Relaxed structures from a DFT study of interstitial H near the interface of SiO2 on GaN(1-100)

They can include metastable forms and reference structures, such as a clean host or a free molecule. Learned potentials proposed many of the starting structures, and made any amorphous part.

A periodic cell (Ga160H9N160O140Si70, net moment 1 μB), relaxed in HSE06:
539
Lattice="12.7344 10.3688 0 -12.7344 10.3688 0 -0.7418 0.9081 25.2844" pbc="T T T"
N -1.839 4.702 0.423
N -1.839 15.07 0.422
Ga -1.83 2.728 0.601
N 4.573 4.832 0.633
Ga 1.393 8.044 0.608
N -11.278 10.034 0.616
N 1.463 10.035 0.608
Ga -1.829 13.096 0.599
N 4.575 15.204 0.636
Ga 1.392 18.412 0.611
Ga 1.404 2.793 0.697
N -5.019 4.609 0.705
N 1.396 4.745 0.677
Ga -1.802 7.935 0.659
Ga -4.996 8.016 0.705
Ga 7.737 8.016 0.701
N -1.882 9.889 0.651
N 10.85 9.889 0.653
Ga 1.405 13.162 0.694
N -5.02 14.977 0.702
N 1.396 15.115 0.677
Ga -1.802 18.303 0.658
Ga -8.183 8.054 0.813
Ga 4.551 8.053 0.806
N -8.112 10.008 0.844
N 4.621 10.009 0.833
Ga -8.142 13.244 0.811
Ga 4.593 13.247 0.809
N -5.036 9.985 0.915
N 7.696 9.986 0.91
Ga -5.004 13.063 0.945
Ga 7.731 13.064 0.946
Ga -0.219 0.238 1.506
Ga -3.395 5.362 1.549
Ga -0.251 5.424 1.476
Ga -0.214 10.607 1.501
Ga -3.396 15.73 1.547
Ga -0.252 15.792 1.476
N -0.225 2.188 1.581
Ga 2.969 5.478 1.598
N -3.391 7.311 1.632
N -0.184 7.376 1.592
N -0.224 12.556 1.578
Ga 2.968 15.847 1.6
N -3.392 17.679 1.63
N -0.185 17.744 1.593
Ga -6.563 5.424 1.657
Ga 6.17 5.423 1.653
N -6.575 7.367 1.693
N 2.92 7.42 1.675
N 6.158 7.366 1.689
Ga -9.749 10.648 1.7
Ga -3.386 10.58 1.727
Ga 2.986 10.649 1.696
Ga 9.346 10.58 1.726
N -3.331 12.524 1.728
N 9.403 12.524 1.729
N -9.754 12.599 1.692
N 2.982 12.6 1.689
N 2.918 17.789 1.678
Ga -6.587 10.635 1.845
Ga 6.146 10.635 1.84
N -6.621 12.574 1.839
N 6.113 12.574 1.837
Ga -0.225 2.823 3.42
N -3.386 4.774 3.421
N -0.229 4.786 3.354
N 2.972 4.809 3.438
Ga -0.202 8.006 3.427
N -0.206 9.971 3.378
Ga -0.224 13.191 3.418
N -3.386 15.143 3.42
N -0.23 15.154 3.353
N 2.972 15.178 3.439
Ga -0.203 18.375 3.428
N -0.208 20.339 3.382
Ga -3.363 2.821 3.523
Ga 2.967 2.853 3.509
Ga -9.794 8.023 3.506
Ga -6.576 7.998 3.529
Ga -3.383 7.97 3.47
Ga 2.942 8.023 3.503
Ga 6.158 7.997 3.525
Ga 9.35 7.969 3.468
N -3.382 9.928 3.529
N 9.351 9.928 3.528
N -9.77 9.981 3.507
N 2.966 9.981 3.502
Ga -3.363 13.19 3.522
Ga 2.967 13.222 3.507
N -6.581 15.17 3.495
N 6.154 15.169 3.497
N -6.585 9.947 3.617
N 6.148 9.947 3.612
Ga -6.585 13.22 3.611
Ga 6.149 13.22 3.61
Ga -1.789 5.418 4.348
Ga 1.352 5.428 4.342
Ga -1.789 15.787 4.347
Ga 1.352 15.796 4.342
N -1.774 2.18 4.413
N 1.356 2.205 4.383
Ga -4.965 5.42 4.393
Ga 4.548 5.441 4.403
N -8.195 7.386 4.427
N -4.97 7.365 4.423
N -1.776 7.368 4.391
N 1.356 7.379 4.415
N 4.54 7.387 4.426
N 7.763 7.365 4.422
Ga -11.383 10.617 4.375
Ga -1.771 10.591 4.383
Ga 1.353 10.617 4.373
Ga 10.961 10.591 4.384
N -1.773 12.549 4.412
N -4.959 12.555 4.449
N 1.357 12.574 4.381
N 7.775 12.555 4.449
Ga -4.966 15.789 4.391
Ga 4.548 15.81 4.403
N -1.778 17.737 4.39
N 1.355 17.748 4.416
Ga -8.195 10.615 4.462
Ga -4.963 10.595 4.456
Ga 4.54 10.615 4.46
Ga 7.77 10.595 4.455
N -8.197 12.57 4.461
N 4.537 12.57 4.46
Ga -1.794 2.829 6.238
Ga 1.362 2.835 6.22
N -4.972 4.784 6.234
N -1.797 4.785 6.201
N 1.364 4.791 6.194
N 4.559 4.795 6.24
Ga -1.778 8.007 6.234
N -11.367 9.973 6.216
N -1.783 9.962 6.224
N 1.368 9.973 6.214
N 10.951 9.962 6.225
Ga -1.793 13.197 6.237
Ga 1.363 13.203 6.219
N -4.972 15.153 6.233
N -1.797 15.154 6.2
N 1.364 15.16 6.193
N 4.559 15.164 6.24
Ga -1.779 18.376 6.234
Ga -8.189 8.017 6.268
Ga -4.975 8.008 6.26
Ga 1.371 8.017 6.25
Ga 4.546 8.016 6.267
Ga 7.759 8.008 6.258
N -8.189 9.967 6.277
N -4.975 9.96 6.279
N 4.545 9.967 6.275
N 7.759 9.96 6.277
Ga -8.182 13.21 6.276
Ga -4.967 13.199 6.272
Ga 4.552 13.21 6.275
Ga 7.767 13.199 6.272
Ga 1.37 18.386 6.251
Ga -0.216 5.426 7.147
Ga 2.951 5.432 7.138
N -9.785 12.564 7.147
N 2.95 12.564 7.146
Ga -0.217 15.794 7.146
Ga 2.951 15.8 7.138
N -0.215 2.191 7.156
Ga -3.377 5.42 7.154
N -6.586 7.377 7.167
N -3.368 7.372 7.157
N -0.199 7.378 7.203
N 2.952 7.384 7.201
N 6.148 7.377 7.166
Ga -9.787 10.609 7.163
Ga -6.584 10.606 7.162
Ga -3.37 10.604 7.157
Ga -0.206 10.604 7.157
Ga 2.947 10.608 7.162
Ga 6.151 10.606 7.161
Ga 9.363 10.603 7.157
N -6.572 12.564 7.164
N -3.377 12.56 7.182
N -0.215 12.56 7.155
N 6.163 12.564 7.164
N 9.357 12.56 7.182
Ga -6.569 15.795 7.151
Ga -3.377 15.789 7.153
Ga 6.165 15.795 7.151
N -3.369 17.741 7.156
N -0.2 17.747 7.203
N 2.952 17.753 7.202
Ga -0.207 20.973 7.158
Ga -0.223 2.835 8.981
N -3.38 4.783 8.996
N -0.22 4.792 8.99
N 2.954 4.794 8.971
Ga -6.591 8.014 9.005
Ga -3.363 8.014 8.986
Ga 6.143 8.014 9.004
N -9.779 9.969 8.991
N -6.589 9.965 8.984
N -3.38 9.971 8.989
N -0.205 9.964 8.989
N 2.955 9.969 8.99
N 6.145 9.964 8.982
N 9.354 9.971 8.988
Ga -9.775 13.205 8.969
Ga -6.569 13.208 8.992
Ga -3.39 13.202 9.02
Ga -0.223 13.204 8.979
Ga 2.96 13.204 8.968
Ga 6.166 13.208 8.991
Ga 9.344 13.202 9.02
N -6.563 15.162 8.991
N -3.38 15.152 8.995
N -0.22 15.161 8.989
N 2.954 15.163 8.97
N 6.171 15.161 8.991
Ga -3.363 18.383 8.986
N -0.205 20.333 8.99
Ga -0.18 8.015 9.055
Ga 2.956 8.024 9.056
Ga -0.18 18.384 9.055
Ga 2.955 18.392 9.057
N -1.8 2.2 9.939
N 1.369 2.178 9.86
Ga -4.965 5.405 9.934
Ga -1.804 5.412 9.95
Ga 4.558 5.439 9.873
Ga 1.37 5.454 9.907
N -4.969 7.358 9.858
N -1.781 7.366 9.949
N 7.765 7.358 9.858
Ga -11.356 10.58 9.935
Ga -8.184 10.592 9.906
Ga -4.996 10.623 9.871
Ga -1.788 10.608 9.906
Ga 1.378 10.58 9.933
Ga 4.551 10.593 9.904
Ga 7.738 10.623 9.871
Ga 10.946 10.608 9.907
N 1.369 12.546 9.859
N -8.169 12.554 9.864
N -4.993 12.579 9.949
N -1.8 12.568 9.938
N 4.566 12.553 9.864
N 7.741 12.579 9.949
Ga -4.965 15.774 9.934
Ga -1.804 15.781 9.948
Ga 1.37 15.822 9.906
Ga 4.558 15.808 9.873
N -1.781 17.735 9.949
N -8.185 7.389 9.977
N 4.55 7.39 9.976
N 1.4 7.399 10.077
N 1.4 17.768 10.077
Ga 1.376 2.871 11.637
Ga -4.962 8.034 11.642
Ga 7.774 8.034 11.642
Ga 1.377 13.239 11.636
N 1.362 4.834 11.716
N 4.562 4.802 11.676
N -8.203 9.958 11.724
N -5.013 9.978 11.668
N -1.786 9.953 11.72
N 4.533 9.958 11.723
N 7.722 9.978 11.668
N 10.949 9.953 11.722
Ga -8.181 13.214 11.663
Ga 4.555 13.213 11.663
N 1.362 15.202 11.714
N 4.562 15.17 11.675
Ga -1.792 2.848 11.776
N -4.946 4.775 11.795
N -1.828 4.796 11.802
Ga -8.159 8.023 11.842
Ga -1.777 8.005 11.771
Ga 4.577 8.024 11.84
N -11.349 9.932 11.757
N 1.385 9.932 11.755
Ga -5.02 13.202 11.811
Ga -1.792 13.217 11.774
Ga 7.715 13.202 11.811
N -4.945 15.144 11.796
N -1.826 15.165 11.8
Ga -1.776 18.374 11.77
Ga 1.411 8.013 12.011
Ga 1.411 18.381 12.012
N -9.784 12.596 12.515
N 2.951 12.595 12.513
N -0.163 2.147 12.611
N -6.484 7.331 12.604
N 6.251 7.331 12.604
N -3.414 7.422 12.644
Ga -3.409 10.581 12.586
Ga 9.325 10.581 12.586
N -3.395 12.514 12.635
N -0.164 12.516 12.61
N 9.339 12.514 12.636
Ga -6.587 15.743 12.648
Ga 6.147 15.743 12.648
N -3.413 17.791 12.644
Ga -0.213 5.37 12.747
Ga 2.986 5.411 12.652
Ga -6.6 10.544 12.66
Ga -0.202 10.546 12.687
Ga 6.135 10.544 12.66
Ga -9.774 10.615 12.713
Ga 2.961 10.614 12.711
N -6.642 12.507 12.719
N 6.093 12.507 12.72
Ga -0.212 15.738 12.746
Ga 2.985 15.777 12.651
Ga -0.202 20.915 12.689
Ga -3.392 5.441 12.81
Ga -3.389 15.811 12.808
N -0.242 7.324 12.905
N -0.242 17.692 12.903
N 3.103 7.371 13.097
N 3.102 17.735 13.099
H -3.366 12.783 13.618
H 9.367 12.784 13.619
O 2.888 14.811 14.149
Si 0.04 2.763 14.241
O -0.184 4.341 14.246
O 2.886 4.446 14.151
Si -6.361 7.964 14.248
Si 6.374 7.964 14.248
Si -3.519 8.181 14.248
O -6.639 9.532 14.179
O 6.098 9.533 14.179
O -3.575 9.773 14.181
O 9.158 9.773 14.181
H -9.85 10.281 14.196
H 2.883 10.28 14.193
Si 0.042 13.131 14.239
Si -9.839 13.23 14.157
Si 2.896 13.227 14.155
O -0.178 14.71 14.244
O -6.746 14.771 14.174
O 5.987 14.772 14.174
Si -3.518 18.55 14.248
O -0.231 9.617 14.26
Si -6.979 13.203 14.324
Si 5.756 13.204 14.325
O -0.227 19.983 14.261
Si -0.588 8.081 14.508
Si -0.586 18.448 14.508
O -3.276 5.049 14.59
O -3.248 15.422 14.587
O 1.509 2.301 14.777
O -8.463 12.719 14.812
O 1.51 12.666 14.773
O 4.273 12.717 14.81
O -7.523 7.075 14.936
O 5.21 7.078 14.935
Si 3.636 7.49 14.876
O -4.906 7.602 14.882
O 7.83 7.6 14.882
O -2.131 7.758 14.93
Si 3.636 17.848 14.878
O -2.13 18.13 14.932
O -1.079 1.934 15.055
O -1.08 12.308 15.056
O -6.072 12.52 15.437
O 6.665 12.529 15.441
O -9.041 8.912 15.676
O 3.699 8.922 15.675
O 2.841 6.464 15.829
O 0.155 7.398 15.758
O 2.851 16.818 15.835
O 0.159 17.76 15.754
Si -3.38 4.725 16.16
Si -3.363 15.096 16.155
O -4.84 4.15 16.507
O -4.823 14.509 16.476
Si -1.369 2.31 16.594
O -2.356 3.553 16.59
Si -1.355 12.685 16.598
O -2.333 13.936 16.603
Si -5.451 13.082 16.811
Si 7.262 13.09 16.827
O -4.467 11.866 17.127
O 8.241 11.873 17.157
O 0.027 2.736 17.269
O -3.128 5.882 17.256
Si -8.836 9.161 17.281
Si 3.898 9.17 17.281
O 0.049 13.101 17.264
O -3.137 16.255 17.256
Si 0.091 7.599 17.376
O -1.945 11.425 17.412
O 10.771 11.418 17.401
Si 0.096 17.959 17.373
Si 2.779 6.429 17.458
Si 2.784 16.785 17.465
O 0.396 9.172 17.587
O -9.94 10.29 17.641
O 2.792 10.297 17.641
O 0.399 19.532 17.583
O 1.241 6.598 17.924
O 1.245 16.959 17.923
O -9.104 7.706 17.956
O 3.628 7.715 17.952
O -7.451 9.629 18
O 5.281 9.635 18.007
O 3.411 5.109 18.129
O -6.4 13.349 18.07
O 6.291 13.349 18.073
O 3.412 15.466 18.146
O -1.256 7.296 18.189
Si -3.363 11.461 18.189
Si 9.364 11.467 18.198
O -1.253 17.658 18.183
Si -11.291 9.989 18.48
Si 1.444 9.995 18.483
Si -2.62 6.552 18.628
Si -2.62 16.923 18.626
Si 0.441 2.511 18.811
O -3.696 10.036 18.786
O 9.034 10.046 18.804
Si 0.439 12.882 18.813
O 1.659 3.464 19.114
O -3.795 7.529 19.141
O -11.914 11.34 19.056
O 0.824 11.344 19.066
O 1.646 13.842 19.137
O -3.79 17.905 19.14
Si 3.111 4.047 19.321
O -3.319 12.609 19.329
O 9.432 12.622 19.329
O -8.561 13.216 19.346
Si 3.103 14.411 19.344
O 4.153 13.2 19.396
Si 5.737 12.948 19.524
Si -6.982 12.953 19.51
Si -7.105 9.867 19.593
Si 5.629 9.866 19.6
O 1.849 9.015 19.675
O -0.785 13.312 19.75
O 1.848 19.381 19.676
O -0.766 2.942 19.77
Si -4.177 8.923 19.833
Si 8.557 8.924 19.841
O -6.695 11.408 19.822
O 6.04 11.406 19.834
O -2.301 5.622 19.939
O -2.302 15.992 19.937
O -5.79 9.01 20.038
O 6.943 9.006 20.044
Si -2.124 2.406 20.432
Si -2.135 12.772 20.424
O -8.418 9.585 20.518
O 4.316 9.583 20.525
O -6.34 13.803 20.736
O 6.391 13.802 20.742
O 3.138 4.705 20.785
Si -9.811 8.798 20.839
Si 2.922 8.794 20.84
O 3.129 15.079 20.803
O 3.329 7.256 20.927
O 3.333 17.63 20.934
O -1.833 11.296 20.965
O 10.899 11.294 20.97
O -4.564 5.334 21.163
O 5.487 5.833 21.231
O -3.309 9.122 21.202
O 9.425 9.118 21.211
O -4.565 15.707 21.16
O 5.486 16.202 21.233
Si -2.964 5.092 21.328
Si -2.966 15.461 21.325
O -2.63 3.513 21.484
Si 3.889 5.901 21.526
O -2.637 13.881 21.477
Si -6.038 15.166 21.544
Si 6.696 15.166 21.547
Si 3.889 16.274 21.534
O -0.677 8.999 21.78
Si -2.02 9.925 21.793
H -8.938 12.368 21.824
O -0.675 19.369 21.782
Si -2.02 20.292 21.798
O -10.674 9.177 22.14
O 2.059 9.168 22.142
O -2.386 5.77 22.715
O -2.387 16.136 22.714
Si 0.582 9.3 22.793
Si 0.584 19.672 22.794
O 3.49 5.793 23.103
O -12.424 10.885 23.128
O 0.312 10.883 23.125
O 3.491 16.167 23.111
O -6.024 15.05 23.167
O 6.708 15.052 23.171
O -2.215 10.428 23.309
O 10.521 10.426 23.314
O -4.526 11.043 23.84
O 8.21 11.044 23.837
O -7.31 11.061 23.91
O 5.426 11.073 23.898
O -10.115 11.241 23.885
O 2.628 11.263 23.856
O -4.461 6.606 23.959
O -4.461 16.974 23.958
Si -2.856 6.465 24.111
O -7.101 6.817 24.143
O 5.631 6.812 24.138
Si -2.856 16.833 24.11
O 0.555 8.439 24.154
O 0.559 18.811 24.155
Si -5.831 5.854 24.259
Si -2.993 11.403 24.294
Si 9.743 11.403 24.295
Si -11.645 11.656 24.282
Si 1.096 11.661 24.271
Si -5.832 16.221 24.256
O -2.646 2.596 24.376
O 0.789 2.85 24.381
Si 4.04 6.615 24.37
O -2.292 7.921 24.382
O -2.649 12.965 24.374
O 0.788 13.221 24.376
Si 4.043 16.99 24.375
O -2.292 18.288 24.381
O -9.253 8.097 24.531
O 3.48 8.092 24.526
H -5.694 8.731 24.475
H 7.036 8.73 24.471
Si -8.707 11.663 24.517
Si 4.03 11.67 24.51
Si -5.877 11.535 24.558
Si 6.858 11.538 24.553
O -8.667 13.255 24.558
O 4.075 13.262 24.554
O -5.794 13.107 24.669
O 6.948 13.109 24.668
H 0.685 5.986 24.996
H 0.686 16.357 24.996
